When Tm2Ta3Ge4 [P21/c] is calculated with r2SCAN, the density is 11.88 g cm⁻³, the energy above the lowest-energy combination of other phases is -68 meV per atom and the total DOS at the Fermi energy is 0.39 per eV per atom. We ran r2SCAN+U+rVV10 on Ti3Ca4O10 [No. 61] and found that its density is 3.90 g cm⁻³ and its energy above the lowest-energy combination of other phases is 9 meV per atom. We ran r2SCAN on antiperovskite InHo3N and found that its density is 9.60 g cm⁻³, its energy above the lowest-energy combination of other phases is -101 meV per atom and its total DOS at the Fermi energy is 0.36 per eV per atom. We ran r2SCAN on orthorhombic Mo3Al2O12 and found that its density is 3.42 g cm⁻³, its energy above the lowest-energy combination of other phases is -28 meV per atom and its cohesive energy per atom is 5.88 eV per atom. When InSb is calculated with r2SCAN, the density is 5.58 g cm⁻³, the energy above the lowest-energy combination of other phases is -233 meV per atom and the cohesive energy per atom is 2.72 eV per atom. In the lab, it shows a density of 5780 kg/m³ (zincblende, 298 K) and a cohesive energy of 523 kJ/mol, or 2.71 eV per atom. When AlSiS [No. 166] is calculated with r2SCAN+D4, the density is 2.25 g cm⁻³ and the energy above the lowest-energy combination of other phases is 23 meV per atom. We ran r2SCAN on Cr2AgTe4 [No. 227] and found that its density is 6.32 g cm⁻³, its energy above the lowest-energy combination of other phases is -32 meV per atom, its cohesive energy per atom is 3.08 eV per atom and its total DOS at the Fermi energy is 0.38 per eV per atom. When chalcopyrite AlAgS2 [No. 122] is calculated with r2SCAN, the density is 3.89 g cm⁻³, the energy above the lowest-energy combination of other phases is -79 meV per atom and the cohesive energy per atom is 4.01 eV per atom. Measurements on AlAgS2 (I-42d) find a density of 3.94 g/cm³ (chalcopyrite). We ran r2SCAN+rVV10 on AlIn4LiSe8 [No. 111] and found that its density is 4.88 g cm⁻³, its energy above the lowest-energy combination of other phases is 15 meV per atom and its cohesive energy per atom is 3.51 eV per atom. When Ga2BaGeSe6 [No. 1] is calculated with r2SCAN, the density is 5.00 g cm⁻³, the energy above the lowest-energy combination of other phases is 6 meV per atom and the cohesive energy per atom is 3.66 eV per atom. In the lab, Ga2BaGeSe6 (trigonal, R3) shows a density of 5.201 g/cm³ (calculated from lattice parameters, X-ray). When Cu4ThLi [No. 216] is calculated with r2SCAN, the density is 8.77 g cm⁻³, the energy above the lowest-energy combination of other phases is 2 meV per atom, the cohesive energy per atom is 3.97 eV per atom and the total DOS at the Fermi energy is 0.55 per eV per atom. When Ca4SbBr5 [No. 12] is calculated with r2SCAN+rVV10, the density is 3.48 g cm⁻³, the energy above the lowest-energy combination of other phases is 15 meV per atom and the cohesive energy per atom is 3.94 eV per atom. When spinel Cu2GeO4 [I41/amd] is calculated with r2SCAN, the density is 5.79 g cm⁻³, the energy above the lowest-energy combination of other phases is 42 meV per atom and the cohesive energy per atom is 4.47 eV per atom. When Sc2TeI2 [No. 166] is calculated with r2SCAN+rVV10, the density is 5.16 g cm⁻³, the energy above the lowest-energy combination of other phases is 12 meV per atom, the cohesive energy per atom is 4.09 eV per atom and the total DOS at the Fermi energy is 0.52 per eV per atom. We ran r2SCAN+U on V3NbO8 [No. 38] and found that its density is 4.92 g cm⁻³ and its energy above the lowest-energy combination of other phases is 7 meV per atom. We ran r2SCAN on hexagonal BaTiO3 [P63/mmc] and found that its density is 5.86 g cm⁻³, its energy above the lowest-energy combination of other phases is 8 meV per atom and its cohesive energy per atom is 6.45 eV per atom. Experiment gives it a density of 5.806 g/cm³ (hexagonal). We ran r2SCAN on GaHg2AgS4 [No. 121] and found that its density is 6.19 g cm⁻³, its energy above the lowest-energy combination of other phases is 18 meV per atom and its cohesive energy per atom is 2.73 eV per atom. When RuZnLaSrO6 [No. 4] is calculated with r2SCAN, the density is 6.55 g cm⁻³, the energy above the lowest-energy combination of other phases is -16 meV per atom and the cohesive energy per atom is 5.45 eV per atom. When PdTe4 [No. 53] is calculated with r2SCAN+rVV10, the density is 7.26 g cm⁻³, the energy above the lowest-energy combination of other phases is 68 meV per atom, the cohesive energy per atom is 3.01 eV per atom and the total DOS at the Fermi energy is 0.38 per eV per atom. We ran r2SCAN on CrMg2Y3S8 [No. 166] and found that its density is 3.19 g cm⁻³, its energy above the lowest-energy combination of other phases is 60 meV per atom and its cohesive energy per atom is 4.97 eV per atom. We ran r2SCAN+rVV10 on CaGe4O9 [No. 5] and found that its density is 4.69 g cm⁻³, its energy above the lowest-energy combination of other phases is 48 meV per atom and its cohesive energy per atom is 5.26 eV per atom. Experimentally, CaGe4O9 (hexagonal) has a density of 4.61 g/cm³. When rutile ZnF2 is calculated with r2SCAN, the density is 4.96 g cm⁻³, the energy above the lowest-energy combination of other phases is -2559 meV per atom and the cohesive energy per atom is 3.67 eV per atom. Experiment gives it a density of 4.9 g/cm³ (tetragonal) and a cohesive energy of 3.63 eV per atom (heats of formation). When Zn2HgSe3 [No. 9] is calculated with r2SCAN+rVV10, the density is 6.45 g cm⁻³, the energy above the lowest-energy combination of other phases is 15 meV per atom and the cohesive energy per atom is 2.66 eV per atom. We ran r2SCAN on AlZnON [No. 26] and found that its density is 4.61 g cm⁻³, its energy above the lowest-energy combination of other phases is -10 meV per atom and its cohesive energy per atom is 4.87 eV per atom. We ran r2SCAN on CoZrGe [No. 62] and found that its density is 7.90 g cm⁻³, its energy above the lowest-energy combination of other phases is -53 meV per atom, its cohesive energy per atom is 5.45 eV per atom and its total DOS at the Fermi energy is 0.64 per eV per atom. When MgCdZn2S4 [I-4] is calculated with r2SCAN+rVV10, the density is 3.83 g cm⁻³, the energy above the lowest-energy combination of other phases is 24 meV per atom and the cohesive energy per atom is 3.44 eV per atom. We ran r2SCAN on Sc3AsSe2 [Immm] and found that its density is 4.97 g cm⁻³, its energy above the lowest-energy combination of other phases is 6 meV per atom, its cohesive energy per atom is 5.11 eV per atom and its total DOS at the Fermi energy is 0.49 per eV per atom. We ran HSE06+D3 on Sb2SiTe4 [No. 166] and found that its density is 6.59 g cm⁻³ and its energy above the lowest-energy combination of other phases is 82 meV per atom. When Na2C2O4 [P21/c] is calculated with r2SCAN+rVV10, the density is 2.46 g cm⁻³, the energy above the lowest-energy combination of other phases is 20 meV per atom and the cohesive energy per atom is 5.30 eV per atom. We ran r2SCAN+rVV10 on CsRbO6 [I4/mcm] and found that its density is 3.41 g cm⁻³ and its cohesive energy per atom is 3.03 eV per atom. When MgCa2Sr [No. 99] is calculated with r2SCAN, the density is 1.98 g cm⁻³, the energy above the lowest-energy combination of other phases is 32 meV per atom, the cohesive energy per atom is 1.94 eV per atom and the total DOS at the Fermi energy is 1.05 per eV per atom. When AlFe8 [No. 148] is calculated with r2SCAN, the density is 7.40 g cm⁻³, the energy above the lowest-energy combination of other phases is 1 meV per atom, the cohesive energy per atom is 4.64 eV per atom and the total DOS at the Fermi energy is 0.50 per eV per atom.